{"compound": "rhombohedral Bi2Te3", "space_group": "R-3m", "system": "interstitial As", "method": "HSE", "remark": "a lower state may be missing; spin-orbit coupling matters here, and is left out; this method missed its lab check", "(3+/1−) defect level above the top of the valence band [eV]": 0.50, "(3+/1−) defect level below the bottom of the conduction band [eV]": 0.34}